DFT results

| crystal | symmetry | theory | result |
|---|---|---|---|
| K5Hf2F13 | C2/m | r2SCAN | mean atoms-in-molecules (AIM) basin volume for K 19.1 Å³; mean atoms-in-molecules (AIM) basin volume for Hf 9.7 Å³; mean atoms-in-molecules (AIM) basin volume for F 15.9 Å³ |
| MgRh6Al5 | Immm | r2SCAN | mean atoms-in-molecules (AIM) basin volume for Mg 4.7 Å³; mean atoms-in-molecules (AIM) basin volume for Rh 21.6 Å³; mean atoms-in-molecules (AIM) basin volume for Al 5.2 Å³ |
| FePd9Sb2 | P4/mmm | r2SCAN | mean atoms-in-molecules (AIM) basin volume for Fe 11.1 Å³; mean atoms-in-molecules (AIM) basin volume for Pd 15.8 Å³; mean atoms-in-molecules (AIM) basin volume for Sb 17.0 Å³ |
| NbFe2B | Cmcm | r2SCAN | mean atoms-in-molecules (AIM) basin volume for Nb 13.0 Å³; mean atoms-in-molecules (AIM) basin volume for Fe 11.3 Å³; mean atoms-in-molecules (AIM) basin volume for B 9.2 Å³ |
| CdPbSr2Cl8 | P2/m | r²SCAN+rVV10 | mean atoms-in-molecules (AIM) basin volume for Sr 18.8 Å³; mean atoms-in-molecules (AIM) basin volume for Pb 24.7 Å³; mean atoms-in-molecules (AIM) basin volume for Cd 16.2 Å³; mean atoms-in-molecules (AIM) basin volume for Cl 34.1 Å³ |
| CsRbFeF6 | I-4m2 | r²SCAN+U | mean atoms-in-molecules (AIM) basin volume for Cs 33.0 Å³; mean atoms-in-molecules (AIM) basin volume for Rb 27.0 Å³; mean atoms-in-molecules (AIM) basin volume for Fe 6.2 Å³; mean atoms-in-molecules (AIM) basin volume for F 15.9 Å³ |
| ZnPtMgY | F-43m | r2SCAN | mean atoms-in-molecules (AIM) basin volume for Y 14.7 Å³; mean atoms-in-molecules (AIM) basin volume for Mg 6.3 Å³; mean atoms-in-molecules (AIM) basin volume for Pt 33.0 Å³; mean atoms-in-molecules (AIM) basin volume for Zn 22.3 Å³ |
| Ce5P4S | Immm | r2SCAN | mean atoms-in-molecules (AIM) basin volume for Ce 21.3 Å³; mean atoms-in-molecules (AIM) basin volume for P 31.0 Å³; mean atoms-in-molecules (AIM) basin volume for S 28.7 Å³ |